First-principles data

## HgGe2O5 (Pbam)
hybrid DFT (HSE06) results
formation energy: -1.28 eV/atom

## Ti4ON3 (Pm-3m)
DFT (r2SCAN) results
least plasma energy over polarisations: 7.65 eV
ratio of the second-greatest to the greatest of the three principal plasma energies: 1
share of sunlight that a flat surface absorbs: 18 %
transmittance of daylight through a film 200 nm thick: 0.00 %
plasmonic quality −ε1/ε2 at 555 nm: 2.69
reflectance at 555 nm: 81 %